(100)-oriented Si substrate (2×1, every dimer atom bonded to one Cl) relative to an amorphous SiO2 substrate (4.1 OH/nm²), initial uptake of B2H6 with no inhibitor, at 10 Pa precursor
functional: transition-state theory on ωB97M-V//r2SCAN+rVV10 (no better than guessing on published processes)
remark: r2SCAN+rVV10 missed its lab check on sticking probabilities; first steps on ideal surfaces, not a film's selectivity; one patch of a glass that a learned potential made; the limits are for a further step that takes 1 s or no time; the slab has a lower form; this approach missed its lab check on selectivity
lower limit on log10 of the uptake rate on Cl-terminated Si normalized to that on SiO2 at 400 °C: -13.8
lower limit on log10 of the uptake rate on Cl-terminated Si normalized to that on SiO2 at 500 °C: -13.5
lower limit on log10 of the uptake rate on Cl-terminated Si normalized to that on SiO2 at 600 °C: -13.4
high end of the range of log10(rate of uptake on Si with Cl termination / rate on SiO2) at 400 °C: -8.8
high end of the range of log10(rate of uptake on Si with Cl termination / rate on SiO2) at 500 °C: -7.6
high end of the range of log10(rate of uptake on Si with Cl termination / rate on SiO2) at 600 °C: -6.7